Calculated properties

When VZn5Pt3 in Imm2 is calculated with r²SCAN, the average distance between Pt and its 12 nearest neighbours is 2.718 Å. We ran HSE06+D3 on a two-dimensional crystal of TiSn4Se10 in C2/m (number of layers: 2) and found that its theoretical smallest direct gap is 1.325 eV. When the Cr_Mn defect in Ag4Mn3Te8 in R-3m (1/6 substitution) is calculated with HSE, the net magnetic moment of the simulation cell (spin only) is 21.42 μB and the largest local spin magnetic moment μ_spin is 4.364 μB. We ran DD-PBE0 on Al2SSe2 in I4_1md and found that its theoretical widest band gap in the vicinity of the Fermi level is 4.218 eV and its theoretical energy of the lowest unoccupied state relative to the highest occupied state is 4.218 eV. We ran mBEEF on Sc2Ga3AlN6(100) surface in C2/m (9.1 Å thick film) and found that its CBM depth below vacuum is 2.96 eV. We ran r²SCAN on Au8AgIn2 in Immm and found that its near-Fermi-level density of states (DOS, window half-width ≈ 0.4 eV) is 0.312 states/eV per atom. When Na3LiC2O6 in P-6m2 is calculated with GGA-PBEsol (remark: doubtful: the cell and its end members may not have kept one structure), the formation energy referenced to the P63/mmc phases of Na2CO3 and Li2CO3 is 38.19 meV per atom. We ran r2SCAN+SOC on the neutral Al_Ba defect in BaAu2GaAl in I-4m2 (25-atom supercell, elemental reference states) (remark: doubtful: it includes the strain energy of another functional's geometry) and found that its defect formation enthalpy ΔHf is 2.87 eV.